With r2SCAN on HSE06 geometries, we obtain for the N_O–S_O complex in wurtzite ZnO (charge +2, spin 1/2, about C1 symmetry, nucleus: O with 4 Zn at 1.95 to 2.00 Å, 3.85 Å from the atom with the most spin) a CQ(¹⁷O) of -0.99 MHz and an atomic spin population (Voronoi partitioning) of 0.048 electrons.
With ωB97M-V//ωB97X-D3(BJ), we obtain for the vapor-phase ligand metathesis of TaBr5 with GeH4 giving TaHBr4 and GeH3Br (remark: not checked against measurements) an enthalpy barrier at 298 K with respect to the free reactants on the singlet potential energy surface of 78.1 kJ/mol.
Calculations on an O atom (bonded to 4 In at 2.10 to 2.20 Å) in non-crystalline In-Ga oxide of metal composition In:Ga = 3:1 (quenched sample no. 7, free of defects) with r2SCAN with semicore states (remark: such values missed their lab check; a learned potential made the glass) yield a ¹⁷O quadrupolar coupling constant C_Q of 1.64 MHz.
With binary-encounter-Bethe (BEB) theory on G0W0 levels//ωB97X-D3(BJ), we obtain for gaseous SiCl2(SMe2) (name: dichloro(dimethyl sulfide)silicon) (remark: not checked against measurements) a 70 eV total electron ionisation (EI) cross-section of 20.9 Å², a 100 eV total electron ionisation (EI) cross-section of 19.7 Å², a 200 eV total electron ionisation (EI) cross-section of 14.9 Å², a 500 eV total electron ionisation (EI) cross-section of 8.44 Å² and a 1000 eV total electron ionisation (EI) cross-section of 5.03 Å².
With r2SCAN molecular dynamics, we obtain for one impact of a neutral 25 eV N atom on bare Si(100), with buckled dimers (p(2×2)) (incident along the normal, on a line that passes 1.79 Å from Si at the top and 0.84 Å from Si 1.4 Å below the top, slab at 0 K, depths below the host's highest atom, negative above it) (remark: one trajectory, not a mean) a kinetic energy (KE) of the bombarding particle after 20.1 fs of 15.90 eV, a kinetic energy (KE) of the bombarding particle after 20.7 fs of 14.70 eV, a kinetic energy (KE) of the bombarding particle after 37.9 fs of 12.88 eV, a kinetic energy (KE) of the bombarding particle after 80 fs of 1.93 eV, a kinetic energy (KE) of the bombarding particle after 183.1 fs of 0.33 eV and a kinetic energy (KE) of the bombarding particle after 318.1 fs of 0.18 eV.
With HSE06, we obtain for Ir on B's site in BN (space group F-43m) a nearest-neighbour Ir–N distance, charge state -1 of 1.91 angstrom, an Ir displacement from the ideal lattice site, charge state -1 of 0.00 angstrom, a nearest-neighbour Ir–N distance, charge state -2 of 1.91 angstrom and an Ir displacement from the ideal lattice site, charge state -2 of 0.10 angstrom.
Calculations on the reaction N2H4 → NHNH2* + H* (dissociative adsorption) on clean anatase TiO2 (101) surface (simulation box cross-sectional area: 1.16 nm2) with r2SCAN+rVV10 (remark: charges from the smooth valence density) yield a summed Bader charge of the atoms from the gas phase at the TS of 0.30 e and a total Bader charge of the atoms that came from the gas, with the products adsorbed of 0.37 e.
With r²SCAN, we obtain for interstitial Zn in ZrSiO4 (space group I41/amd) (remark: this charge state isn't settled) a nearest-neighbour Zn–O distance, charge state -1 of 2.03 angstrom and a nearest-neighbour Zn–O distance, charge state -2 of 1.92 angstrom.
With r²SCAN, we obtain for a Ga atom (bonded to 4 O; 3.70 Å from the defect) at an O vacancy holding one H (charge +1; as H on metal; the missing O was bonded to 2 Ga and 1 Zn; nearest metals Ga at 2.1 Å, Zn at 2.4 Å, Ga at 2.5 Å, Ga at 2.6 Å and Zn at 3.2 Å) in non-crystalline Ga-Zn oxide of metal composition Ga:Zn = 2:1 (remark: such values missed their lab check; a learned potential made the glass; the sign means little, as η is near 1) a C_Q (e²qQ/h) of ⁷¹Ga of 11.3 MHz and an asymmetry parameter of the nuclear quadrupole interaction of 0.93.
With r2SCAN+rVV10, we obtain for the reaction O-H* + O-TiCl3* → (O)2TiCl2* + HCl (later ligand exchange; following O-H* + TiCl4 → O-TiCl3* + HCl; the grafted Ti is bonded to one O and two OH of the surface) on hydroxylated hexagonal La2O3(0001) at a coverage of 10.0 OH per nm² (slab model with a 1.20 nm² lateral cell) a zero-point energy correction to the reaction energy to the separated products of -0.16 eV.
Calculations on an O atom (bonded to 2 In and 1 Ga; 2.74 Å from the defect) at two interstitial H from a split H2 (charge 0; as one H on metal and a hydroxyl; the metals nearest to either H are In at 1.9 Å, In at 2.0 Å, In at 2.5 Å, In at 2.6 Å and In at 2.7 Å) in a-In–Ga–Zn–O with cation ratio In:Ga:Zn = 10:1:1 with r²SCAN (remark: such values missed their lab check; a learned potential made the glass) yield a ¹⁷O quadrupolar coupling constant C_Q of 4.87 MHz and an asymmetry parameter of the nuclear quadrupole interaction of 0.52.
Calculations on an Y atom inserted into amorphous Ni50Zr50 (geometry-optimized from the largest cavities, site average) with r²SCAN (remark: a learned potential made the glass) yield a Bader charge of Y at the saddle point of the lowest-barrier hop of 1.33 e, a volume assigned to yttrium by Bader partitioning at the transition state of the lowest-activation-energy hop of 15.9 Å3, a local moment on the Y atom at the top of the lowest migration barrier of 0 μB and a closest-atom distance from Y at the transition state of the lowest-barrier diffusion hop of 2.58 angstrom.